Simulation summary

Calculations on IrPd (P3̄m1, #164) (on the lattice of NiPd) with DFT (PBEsol) yield a D(E) averaged from about 0.2 eV below to about 0.2 eV above EF of 1.058 states/eV per atom. With DFT (PBE), we obtain for TiVGe₄ (F222, #22) (+0.8% uniaxial strain along [100]) a calculated band gap of 0.00 eV. Calculations on Ca2ZrTiO6 (Pmm2) with MACE-MPA-0 (machine-learned potential) (remark: without LO-TO splitting) yield an ω_max(Γ) of 731 cm^-1. Calculations on B1 ZrC with DFT (LDA) yield a C44 of 162.6 GPa, a ν (Hill average) of 0.214, a longitudinal wave speed cL in a polycrystal of 8.463 km/s, a speed of sound (shear waves, polycrystal) of 5.105 km/s and a ΘD (elastic) of 725.3 K. In experiments on ZrC (Fm-3m), the C44 is 159 GPa (rock salt, single crystal), the Poisson's ratio is 0.19 (cubic), the longitudinal speed of sound is 8.24 km/s (298 K) and the Debye temperature is 700 K (from elastic constants, per gram-atom of alloy). Calculations on TiMoRe₂ (Fm3̄m, #225) with DFT (r2SCAN) yield a calculated band gap of 0.00 eV. Calculations on Sc₂TaNbO₈ (P2, #3) (P2 order with 50% unlike pairs) with MACE-MPA-0 (machine-learned potential) yield a volume per atom of 12.0 Å³/atom. Calculations on MgCd₂ZnO₄ (P3m1, #156) with DFT (PBEsol) yield an electron effective mass of 0.10 m0. With DFT (PBEsol), we obtain for Ba₂TiNbO₆ (P4/mmm, #123) a volume per atom of 13.1 Å³/atom.